Simulation summary

Calculations on HfSn4Se10 in P-3m1, No. 164 (under biaxial strain of +1.5% in the (0001) plane, other dimensions fixed) with r2SCAN+D3(BJ) yield a calculated E_g^dir of 1.276 eV.